Computed values

NiAs-type NiTe in P63/mmc by PBEsol -> N(E) within ~0.2 eV of E_F 0.609 states/eV per atom, G_VRH 40.07 GPa, VRH-averaged elastic modulus E 108.1 GPa, elastic tensor component C11 182.8 GPa, elastic tensor component C12 99.89 GPa, elastic tensor component C13 82.34 GPa
silver subfluoride (Ag2F) in P-3m1, no. 164, -1% axial strain in the [1-100] direction by RPBE -> N(E) within ~0.2 eV of E_F 0.130 states/eV per atom, direction-averaged Drude plasma frequency 4.408 eV, product of resistivity and electron mean free path, averaged over directions 25.01 10⁻¹⁶ Ω m², E(ε) − E(0) 0.185 meV atom⁻¹, σ_uniaxial (tensile > 0) -0.397 GPa
hcp Zn, (11-20) plane strained biaxially by +3% by LDA -> N(E) within ~0.2 eV of E_F 0.220 states/eV per atom, average Fermi velocity 13.45 10⁵ m/s, E(ε) − E(0) 15.05 meV atom⁻¹, mean in-plane stress (negative in compression) 5.482 GPa
cubic YAg2Sn in Fm-3m, no. 225 by optB88-vdW -> N(E) within ~0.2 eV of E_F 0.352 states/eV per atom, average Fermi velocity 8.347 10⁵ m/s